Calculated properties

* Ag2HgGeTeS3 (P1), (010) surface: r²SCAN+rVV10 (remark: perhaps lowered by a distortion) surface energy per unit area 0.40 J/m2
* monoclinic NbAlCa<sub>2</sub>O<sub>6</sub> (P2<sub>1</sub>/c, #14): r²SCAN with independent particles and HSE06's gap, where absorption reaches 1 per μm (remark: by direct transitions alone, 0.18 eV above the indirect gap) photon energy at which the absorption coefficient reaches 1 μm⁻¹ 5.28 eV
* tetragonal Mg<sub>2</sub>GeSiP<sub>4</sub> (I-4, #82): r2SCAN magnetic moment 0.00 μB/atom
* monoclinic ZrMnPr<sub>2</sub>O<sub>6</sub> (P2<sub>1</sub>/c, #14): Boltzmann equation in r²SCAN+U (remark: without scattering by spins) lattice thermal conductivity anisotropy κ<sub>max</sub>/κ<sub>min</sub> at room temperature (r2SCAN+U) 1.23, lowest directional κ<sub>L</sub> at room temperature (r²SCAN+U) 2.84 W/(m K), Tr(κ<sub>ph</sub>)/3 at room temperature from the phonon Boltzmann equation at the r2SCAN+U level 3.07 W/(m K)
* hexagonal CrBr<sub>3</sub> (P6<sub>3</sub>/mcm, #193): r²SCAN+U+rVV10 (remark: without scattering by spins) lattice thermal conductivity along the a axis at room temperature from the Boltzmann transport equation with r2SCAN+U 0.78 W/(m K), lattice thermal conductivity along the b axis at room temperature (BTE, r2SCAN+U) 0.78 W/(m K), phonon thermal conductivity in the c direction at room temperature from the BTE with r2SCAN+U force constants 15.89 W/(m K), average κ<sub>L</sub> at room temperature without isotope scattering (r2SCAN+U, phonon BTE) 5.94 W/(m K), maximum directional κ<sub>L</sub> at room temperature from the r2SCAN+U phonon Boltzmann transport equation 15.89 W/(m K)
* monoclinic Bi<sub>2</sub>Sr<sub>5</sub>O<sub>2</sub> (C2/m, #12): HSE06 V/N 30.0 Å³/atom
* rhombohedral Lu<sub>4</sub>Ba<sub>3</sub>O<sub>9</sub> (01-12) (R32, #155): r2SCAN (remark: perhaps lowered by a distortion) surface energy per unit area 0.93 J/m2
* monoclinic NaZnSO<sub>4</sub>F (C2/c, #15): r²SCAN+rVV10 formation enthalpy -2.00 eV/atom